{"compound": "CdZn3Te4", "space_group": "Cm", "system": "-2.25% biaxial strain in the (001) plane, other dimensions held", "method": "WC", "hole conductivity effective mass (directional harmonic mean) [m0]": 0.194, "energy difference ΔE with respect to the unstrained lattice [meV/atom]": 10.82, "half-trace of the in-plane stress tensor (compression negative) [GPa]": -2.686}